crystal & symmetry & system & method & V/N [Å³/atom] \\
\hline
GeSeS3 & Pbcm & - & r²SCAN+rVV10 & 26.4 \\
Fe$_{2}$Ni$_{2}$PdAs$_{4}$ & Pmn2$_{1}$ & - & r²SCAN+rVV10 & 14.2 \\
Na2MgMoO4 & Pmn21 & - & r²SCAN+U & 12.8 \\
Na$_{3}$Os$_{5}$Pb$_{2}$ & P2$_{1}$/m & - & DFT (r2SCAN) & 20.9 \\
Nb2VTeSe8 & P21/m & - & r²SCAN+D4 & 22.4 \\
MgGe2As2 & I41/amd & - & DFT (r2SCAN) & 24.5 \\
Ca$_{3}$Ru & R$\bar{3}$m & - & DFT (r2SCAN) & 38.2 \\
Cu$_{4}$TaO$_{4}$ & R$\bar{3}$m & - & DFT (r2SCAN) & 11.4 \\
ordered PdSe$_{0.5}$S$_{0.5}$ & P$\bar{4}$ & - & r²SCAN+rVV10 & 18.4 \\
MgTa$_{2}$O$_{5}$ & Cmc2$_{1}$ & - & DFT (r2SCAN) & 11.2 \\
La$_{3}$B$_{2}$ & Pm & - & DFT (r2SCAN) & 26.4 \\
Ca3CSe & P3m1 & no spin & DFT (r2SCAN) & 27.8 \\
NaScGaZr$_{2}$N$_{5}$ & P3m1 & - & DFT (r2SCAN) & 12.4 \\
SnNbF$_{6}$ & P$\bar{3}$ & - & r²SCAN+rVV10 & 15.5 \\
Ag$_{2}$TiSnO$_{6}$ & P2/m & - & r²SCAN+rVV10 & 12.4 \\
SiS$_{3}$ & Cm & - & r²SCAN+rVV10 & 23.9 \\